First-principles data

Crystal & Symmetry & Case & Theory & Remark & Result & observed \\
\hline
Ti$_4$N$_2$AsSb & #187 & - & DFT (PBEsol) & - & density of states within about 0.2 eV of the Fermi energy 0.507 states/eV per atom; VRH shear modulus G 81.65 GPa; VRH-averaged elastic modulus E 211.8 GPa; elastic constant C$_{11}$ 257.7 GPa; elastic constant C$_{12}$ 147.4 GPa; elastic constant C$_{13}$ 118.7 GPa & - \\
GaAuAgMgCa & #20 & - & DFT (PBEsol) & - & lowest optical phonon frequency at Γ (imaginary shown as negative) 30.09 cm⁻¹ & - \\
MnCu$_4$Se$_4$ & #121 & pressurized to 16 GPa & r2SCAN meta-GGA & - & lowest optical phonon frequency at Γ (imaginary shown as negative) 47.33 cm⁻¹ & - \\
Ga$_3$In$_3$P$_4$Sb$_2$ & #156 & - & r2SCAN meta-GGA & - & lowest optical phonon frequency at Γ (imaginary shown as negative) 27.85 cm⁻¹ & - \\
Y3FeSb & Pm-3m & - & PET-OMat-S (machine-learned potential) & - & lowest optical phonon frequency at Γ (imaginary shown as negative) 62.49 cm⁻¹ & - \\
Au$_2$Sb & #225 & - & AM05 & - & atomic volume 22.8 Å³ per atom & - \\
CsHS & P21/m & - & GW (G0W0@r²SCAN) & - & calculated E$_g$ (direct) 5.622 eV & - \\
La2O3 & Pnma & - & r2SCAN meta-GGA & - & E$_{form}$ -3.61 eV per atom & La2O3 (A-type, P-3m1): formation enthalpy = -1793.7 kJ/mol, or -3.7181 eV/atom (298 K) \\
Cu$_2$MgSiS$_2$Se$_2$ & #42 & - & r2SCAN meta-GGA & - & E$_{form}$ -0.75 eV per atom & - \\
Sn$_2$ZnBeN$_4$ & #82 & same cell size and shape as BeZnGe$_2$N$_4$ & r2SCAN meta-GGA & - & mean NN distance 1.779 Å; Sn-site bond length averaged over the 4 nearest neighbours 1.988 Å & - \\
CuBTeSe & #9 & - & TASK & doubtful & electron effective mass 0.42 m_e & - \\
AlMn$_3$ & #225 & - & DFT (PBEsol) & not the ground state; without LO-TO splitting & top zone-centre optical mode 403 cm⁻¹ & - \\